Simulation summary

Cs2NaSbBr6 (space group Fm-3m, #225); BEEF-vdW; ν_VRH: 0.263; aggregate compressional wave velocity VP: 2.653 km/s; S-wave velocity of the polycrystalline material: 1.505 km/s; elastic Debye temperature θD: 146.5 K
Ba2BiVN4 (space group P4mm, #99), under 16 GPa; r²SCAN; lattice parameter a: 3.944 angstrom; lattice constant c: 8.099 angstrom; density: 7.783 g/cc; mean nearest-neighbour distance: 2.126 angstrom; shortest Bi–neighbor distance in the first coordination shell: 2.204 angstrom; distance from Bi to its farthest first-shell neighbor: 2.297 angstrom
C9H5N (space group P-1, #2), +1.5% isotropic strain within the (001) plane; HSE06+D3(BJ); theoretical lowest direct bandgap: 3.915 eV
Pb2Cd4Se3Te3 (space group Cm, #8), under 3 GPa; HSE; electron effective mass: 0.43 m0
AsNiO3 (space group Pnma); r²SCAN (remark: not the ground state; doubtful: the cells may be in different spin or electronic states, so their differences needn't come from the stated change); density: 5.750 g/cc; mean nearest-neighbour distance: 1.812 angstrom; lattice parameter a: 5.566 angstrom; length of lattice vector b: 7.620 angstrom; lattice constant c: 4.947 angstrom; mean distance d_avg of the 8 nearest atoms from the As site: 2.396 angstrom
C6H4ClN3 (space group P-1), at 1.5 GPa; HSE06+BSE; ground-state direct-exciton binding energy: 1.144 eV; lowest bright exciton energy: 2.720 eV
Cd5Hg2Se2Te5 (space group R3m, #160); Stillinger-Weber (force field); bulk modulus B0: 45 GPa
Si3GeO8 (space group I-42m, #121); LDA; theoretical E_gap: 3.8 eV
AgAsF4 (space group P4/mmm, #123); LDA (remark: doubtful); harmonic mean of the directional hole effective masses: 6.122 m0
MnAuSe4 (space group P2/m, #10), spin spiral, turn angle 120°; HSE; magnetization M: 0.0 Bohr magnetons per atom
V2Mn4GeSi (space group I4mm); MACE-MPA-0 (machine-learned potential); volume per atom: 12 A^3/atom
Ru2Ir9Co (space group P4/mmm); PET-OMat-S (machine-learned potential); frequency of the lowest Γ-point optical mode (negative values denote imaginary frequencies): 85.08 cm⁻¹
In2AlP2Sb (space group P-3m1); PET-OMat-S (machine-learned potential); volume per atom: 22 A^3/atom
Pb3Sn3S4Se2 (space group P3m1, #156), -2% axial strain in the [11-20] direction; HSE (remark: doubtful: the cells may differ in a second way, such as a distortion that only some of them made, so their differences needn't come from the stated change); theoretical lowest direct bandgap: 0.397 eV; strain energy per atom: 0.466 meV atom⁻¹
Zn5In2Se8 (space group I-4m2); GAM; electron effective mass: 0.12 m0
CAtN (space group R3m, #160); PET-MAD-S 1.6+D3(BJ) (machine-learned potential) (remark: without LO-TO splitting); maximum zone-center phonon frequency (no LO-TO splitting): 2203 cm⁻¹
Be2Ge2P3Bi (space group C2, #5); GGA-PBEsol; volume per atom: 19 A^3/atom
SrI2 (space group P63/mmc, #194); SCAN; theoretical lowest direct bandgap: 2.605 eV
Pb2Sn2SeS3 (space group Cmmm, #65); MACE-MPA-0 (machine-learned potential); frequency of the lowest Γ-point optical mode (negative values denote imaginary frequencies): -112.8 cm⁻¹
Sc2Si4O11 (space group P-1, #2), +0.8% axial strain in the [100] direction; evGW@r²SCAN; theoretical lowest direct bandgap: 8.283 eV
InScO3 (space group R3m, #160); LAK; theoretical lowest direct bandgap: 2.867 eV
RuRhNiAg (space group Cmm2); GGA-PBEsol; density of states within about 0.2 eV of the Fermi energy: 1.407 states/eV per atom; average electron speed at the Fermi level: 2.710 10⁵ m/s
YPd5Al2 (space group I4/mmm, #139), under 5 GPa; GGA-PBEsol; density of states within about 0.2 eV of the Fermi energy: 0.254 states/eV per atom
Sn5Pb4Si3 (space group P3m1), on the lattice of Sn5Ge4Si3; r²SCAN; density of states within about 0.4 eV of the Fermi energy: 0.170 states/eV per atom